DFT results

| formula | symmetry | method | result |
|---|---|---|---|
| InGaTeO6 | P-31c | r2SCAN shifted to the HSE06 gap | threshold energy for direct absorption of 1 per micrometer 3.69 eV; calculated absorption edge offset above E_g 0.29 eV; threshold energy for direct absorption of 10 per micrometer 5.46 eV; α at 589 nm (direct transitions only) 0.00 per μm; photovoltaic efficiency limit of a 0.5 μm film from direct optical transitions 0.5 % |
| C13H15Cl2NO | P21 | r2SCAN+rVV10 | calculated E_gap 4.3 eV |